* tetragonal In1 Mg3 Pd2 [P4/mmm, tetragonal], (1 1 0) slab, film 6.6 angstroms in thickness: HISS density of states within about 0.2 eV of the Fermi level 0.248 states/eV per atom
* trigonal Ta1 Ti1 W1 [P3m1, trigonal], (11-20) slab, film 6.8 angstroms in thickness: hybrid DFT (HSE06) (remark: doubtful: it includes the strain energy of another functional's geometry) surface energy 2.77 J/m²